Calculated properties

formula, symmetry, functional, occupation n_3d per Ni atom, EF-referenced center of mass of the occupied Ni 3d partial DOS [eV], occupation n_3p per Si atom, EF-referenced center of mass of the occupied Si 3p partial DOS [eV], occupation n_3p per P atom, EF-referenced center of mass of the occupied P 3p partial DOS [eV]
Ni8Si2P, C2/m, r2SCAN, 8.9, -2.17, 3.2, -4.89, 3.8, -5.96